Calculated properties

HCHO adsorbed on Ru(0001), with a quarter layer of O in hcp hollows (2×2), coverage 0.99 per nm², intact by RPBE → minimum C-Ru distance between adsorbate C and surface Ru 2.16 Å